Compound & System & Method & Bader atomic charge Q(Ru) of the reacting atom in the transition-state structure [e] & Bader atomic charge Q(Hf) of the reacting atom in the transition-state structure [e] & Bader atomic charge Q(Cl) of the reacting atom in the transition-state structure [e] \\
\hline
clean Ru(0001) & reaction HfCl4 → HfCl3* + Cl* (dissociative adsorption), 1.01 nm² cell & r2SCAN+rVV10 & -0.03 & 2.06 & -0.57 \\